Computed values

Formula  Symmetry  Method  Compression modulus [GPa]
AgIn5Se4S4  F-43m  r2SCAN+rVV10  69
AlLaSrSiO6  F-43m, cubic  DFT (r2SCAN)  217